DFT results

r²SCAN run on TiPdPtAl7 (I4mm) finished: volumetric mass density = 5.42 g/cm^3, formation energy ΔEcp relative to the most competing phases = 11 meV/atom, cohesive energy per atom = 4.62 eV atom⁻¹, N(EF) = 0.32 per eV per atom
r²SCAN run on pyrite platinum pernitride finished: volumetric mass density = 13.23 g/cm^3, formation energy ΔEcp relative to the most competing phases = 359 meV/atom, cohesive energy per atom = 4.74 eV atom⁻¹
r2SCAN+rVV10 run on LiB₄N₄ (#12) finished: volumetric mass density = 2.15 g/cm^3, formation energy ΔEcp relative to the most competing phases = 46 meV/atom, cohesive energy per atom = 6.34 eV atom⁻¹
r²SCAN run on YSc₂Cu₆Al₃ (#12) finished: volumetric mass density = 5.69 g/cm^3, formation energy ΔEcp relative to the most competing phases = 23 meV/atom, cohesive energy per atom = 4.26 eV atom⁻¹, N(EF) = 0.56 per eV per atom
r²SCAN run on Mg4ZnO5 (Cmcm) finished: volumetric mass density = 3.65 g/cm^3, formation energy ΔEcp relative to the most competing phases = 63 meV/atom, cohesive energy per atom = 4.90 eV atom⁻¹
r2SCAN+rVV10 run on AlNbBr₈ (#63) finished: volumetric mass density = 3.99 g/cm^3, formation energy ΔEcp relative to the most competing phases = 2 meV/atom, cohesive energy per atom = 3.34 eV atom⁻¹
r2SCAN+U run on CeP2O7 (Pa-3) finished: volumetric mass density = 3.01 g/cm^3, formation energy ΔEcp relative to the most competing phases = 8 meV/atom
r2SCAN+rVV10 run on Na₂La₂Th₅ (#164) finished: volumetric mass density = 8.27 g/cm^3, formation energy ΔEcp relative to the most competing phases = 22 meV/atom, cohesive energy per atom = 4.70 eV atom⁻¹, N(EF) = 1.06 per eV per atom